Formula & Case & Method & Shortest bond from adsorbate Ir to surface Ir [Å] \\
\hline
one iridium atom adsorbed on the (111) surface of iridium already carrying 3.9 oxygen atoms per square nanometer & 1.03 nm² cell & rev-vdW-DF2 & 2.56 \\